Computed values

a-GaZnO (Ga:Zn = 1:1), Ga atom (with a share of the trapped electrons; neighbours O at 1.82, 1.90 and 2.00 Å; nearest metal Zn at 2.39 Å; 1.39 Å from the defect) at an O vacancy (charge 0; the missing O was bonded to 2 Ga and 1 Zn; nearest metals Ga at 1.4 Å, Zn at 1.8 Å, Ga at 2.0 Å, Zn at 3.1 Å and Zn at 3.2 Å) by HSE06 on r2SCAN geometries (remark: such values missed their lab check; a learned potential made the glass) → ⁷¹Ga quadrupolar coupling constant C_Q -34.6 MHz, quadrupolar asymmetry parameter ηQ 0.46
amorphous multicomponent oxide with In, Ga and Zn cations in a mole ratio of 2:3:1, Ga atom (bonded to 5 O at 1.88 to 1.98 Å), sample 4, generated by quenching, no defect introduced by r2SCAN with semicore states (remark: such values missed their lab check; a learned potential made the glass) → ⁷¹Ga quadrupolar coupling constant C_Q 17.1 MHz
a-InGaO (In:Ga = 1:5), Ga atom (bonded to 5 O at 1.86 to 1.98 Å) (the lower in coupling of 2 such), sample 7, generated by quenching, no defect introduced by r2SCAN with semicore states (remark: such values missed their lab check; a learned potential made the glass) → ⁷¹Ga quadrupolar coupling constant C_Q -17.1 MHz
amorphous Ga-Zn oxide (Ga:Zn = 2:1), Ga atom (bonded to 4 O; 3.96 Å from the defect) at interstitial H (charge -1; as a hydroxyl; nearest metals Ga at 2.4 Å, Ga at 2.4 Å, Ga at 2.6 Å, Ga at 2.9 Å and Ga at 3.0 Å) by HSE06 on r2SCAN geometries (remark: such values missed their lab check; a learned potential made the glass; metals trap two of the electrons; includes a lasting rearrangement of the glass) → ⁷¹Ga quadrupolar coupling constant C_Q 8.9 MHz
a-GaZnO (Ga:Zn = 5:1), Ga atom (bonded to 5 O; 3.49 Å from the defect) at an O vacancy holding two H (charge 0; as two H on metals; the missing O was bonded to 3 Ga; nearest metals Ga at 1.7 Å, Ga at 1.9 Å, Ga at 2.3 Å, Ga at 3.3 Å and Ga at 3.4 Å) by r2SCAN (remark: such values missed their lab check; a learned potential made the glass) → ⁷¹Ga quadrupolar coupling constant C_Q 9.8 MHz, quadrupolar asymmetry parameter ηQ 0.34
amorphous multicomponent oxide with In, Ga and Zn cations in a mole ratio of 1:4:1, Ga atom (bonded to 5 O at 1.86 to 2.15 Å), sample 4, generated by quenching, no defect introduced by r2SCAN with semicore states (remark: such values missed their lab check; a learned potential made the glass) → ⁷¹Ga quadrupolar coupling constant C_Q 21.8 MHz
am-Ga2O3, Ga atom (bonded to 5 O; 3.50 Å from the defect) at an O vacancy with one H 3.0 Å away (charge -1; as H on metal; the missing O was bonded to 3 Ga; the metals nearest to the vacant site are Ga at 1.0 Å, Ga at 1.8 Å, Ga at 2.5 Å, Ga at 3.0 Å and Ga at 3.2 Å) by HSE06 on r2SCAN geometries (remark: such values missed their lab check; a learned potential made the glass; metals trap two of the electrons; includes a lasting rearrangement of the glass) → ⁷¹Ga quadrupolar coupling constant C_Q -21.9 MHz
amorphous In-Ga oxide (In:Ga = 1:1), Ga atom (bonded to 5 O; to 4 O without the defect; 2.42 Å from the defect) at interstitial H (charge -1; as a hydroxyl; nearest metals Ga at 2.4 Å, In at 2.5 Å, In at 2.6 Å, Ga at 3.1 Å and In at 3.2 Å) by HSE06 on r2SCAN geometries (remark: such values missed their lab check; a learned potential made the glass; metals trap two of the electrons, and in HSE06 such forms are almost never as stable as charge +1; includes a lasting rearrangement of the glass) → ⁷¹Ga quadrupolar coupling constant C_Q -14.4 MHz
a-InGaO (In:Ga = 1:2), Ga atom (bonded to 5 O; 3.55 Å from the defect) at interstitial H (charge -1; as H on metal; nearest metals Ga at 1.7 Å, In at 1.9 Å, Ga at 3.1 Å, Ga at 3.2 Å and In at 3.2 Å) by HSE06 on r2SCAN geometries (remark: such values missed their lab check; a learned potential made the glass; usually not the lowest form at this charge; includes a lasting rearrangement of the glass) → ⁷¹Ga quadrupolar coupling constant C_Q -8.6 MHz
amorphous multicomponent oxide with In, Ga and Zn cations in a mole ratio of 1:2:1, Ga atom (neighbours O at 1.84, 1.89 and 1.91 Å; H at 1.55 Å; nearest metal Zn at 2.95 Å; 1.55 Å from the defect) at an O vacancy holding one H (charge +1; as H on metal; the missing O was bonded to 1 In and 2 Ga; nearest metals Ga at 1.8 Å, Ga at 2.2 Å, In at 3.3 Å, In at 3.4 Å and Ga at 3.5 Å) by r2SCAN (remark: such values missed their lab check; a learned potential made the glass) → ⁷¹Ga quadrupolar coupling constant C_Q -29.0 MHz, quadrupolar asymmetry parameter ηQ 0.18
amorphous multicomponent oxide with In, Ga and Zn cations in a mole ratio of 3:2:1, Ga atom (bonded to 4 O; to 5 O without the defect; 2.16 Å from the defect) at an O vacancy (charge 0; the missing O was bonded to 2 In and 1 Ga; nearest metals In at 1.5 Å, In at 1.8 Å, Ga at 2.2 Å, In at 3.6 Å and Ga at 3.7 Å) by HSE06 on r2SCAN geometries (remark: such values missed their lab check; a learned potential made the glass; the structure isn't a minimum in HSE06) → ⁷¹Ga quadrupolar coupling constant C_Q 19.9 MHz
underdense amorphous InGaZnO4 of density 5.24 g/cm³, Ga atom (bonded to 4 O; 3.60 Å from the defect) at an O vacancy with one H 2.5 Å away (charge -1; as H on metal; the missing O was bonded to 1 In and 2 Zn; the metals nearest to the vacant site are Zn at 1.2 Å, In at 1.9 Å, Zn at 2.8 Å, Ga at 3.1 Å and Ga at 3.4 Å) by r2SCAN (remark: such values missed their lab check; a learned potential made the glass; metals trap two of the electrons, and in HSE06 such forms are almost never as stable as charge +1) → ⁷¹Ga quadrupolar coupling constant C_Q 15.9 MHz, quadrupolar asymmetry parameter ηQ 0.54